Computed values

DFT-PBEsol predicts that ordered In0.8Ga0.2As0.2Sb0.8 in Imm2 (-1.6% (001) biaxial strain) has a volume of 32 Å³ per atom. PET-OMAD-S (machine-learned potential) gives Pb2NiSr in Cmcm (pressure: 1.5 GPa) a volume of 25 Å³ per atom. DFT (r2SCAN) gives ordered CdSe0.125Te0.875 in Pmm2 (remark: doubtful: two programs disagree under PBEsol) a volume of 34 Å³ per atom. hybrid DFT (HSE06) predicts that HgLi2GeS2Se2 in Fmm2 (+2% (001) biaxial strain) has a volume of 23 Å³ per atom. DFT (r2SCAN) gives In8Sn3 in C2/m a volume of 27 Å³ per atom. DFT (LDA) gives Ba3SrMg4 in P4/mmm (-1.5% uniaxial strain along [001]) a volume of 36 Å³ per atom. hybrid DFT (HSE06) predicts that AlMn2 in I4/mmm (+0.5% (110) biaxial strain) has a volume of 11 Å³ per atom. DFT (r2SCAN) predicts that ordered Hf0.2Zr0.8N in I4/mmm (+2.4% (001) biaxial strain) has a volume of 12 Å³ per atom.